Task: estimate the r²SCAN+D3(BJ) result for trigonal AcLi₂NaP₂ [P3̄m1] (-4.5% biaxial strain in the (0001) plane) (remark: doubtful).
Answer: static dielectric constant κ 21.2

Task: estimate the PBEsol result for HgZnS2 [Pmc21] (remark: doubtful).
Answer: static dielectric constant κ 13.7